First-principles data

DFT (r2SCAN) run on hexagonal tungsten disilicide (P6₂22), point defect Na_{Si}, site fraction 1/18 finished: lattice constant a = 4.646 angstrom, c lattice constant = 6.547 angstrom, average distance from the dopant site to its 10 nearest neighbors = 2.687 angstrom, change in average atomic volume = 1.875 %
DFT (r2SCAN) run on Ga2Al2N3As (P1), Ge substituting for As (next to 1 Al and 3 Ga), 1 in 4 finished: lattice constant a = 3.263 angstrom, b lattice parameter = 5.945 angstrom, c lattice constant = 11.45 angstrom, average distance from the dopant site to its 4 nearest neighbors = 2.281 angstrom, change in average atomic volume = -0.515 %
DFT (r2SCAN) run on Pt5Ag6 (C2/m) finished: lattice constant a = 18.96 angstrom, b lattice parameter = 2.802 angstrom, c lattice constant = 6.940 angstrom, ρ_calc = 15.08 g/cm^3, mean nearest-neighbour distance = 2.748 angstrom, angle β between the conventional lattice vectors a and c = 104.2 degrees
DFT (PBEsol) run on ordered Cs₁.₅Rb₁.₅Bi, film with its surfaces parallel to the (11-20) planes, thickness ≈ 10 Å finished: lattice constant a = 11.15 angstrom, b lattice parameter = 11.72 angstrom, mean nearest-neighbour distance = 3.725 angstrom, distance between the outermost atomic planes = 7.327 angstrom